Calculated properties

Rb2HgO2 (space group I4/mmm, #139), (110) facet, 11.6 Å thick film / HSE12s+SOC / electron affinity 1.16 eV
BaNiGa2 (space group R-3m, #166), (11-20) facet, 8.3 Å thick film / r2SCAN+SOC / surface energy 0.84 J/m²
Ba5Sr2 (space group R-3m, #166), (11-20) facet, 10.2 Å thick film / DFT-HSE06 / calculated band gap 0.00 eV
Ag10In3SnSb2 (space group Pm) / SOGGA / density of states within about 0.4 eV of the Fermi level 0.331 states/eV per atom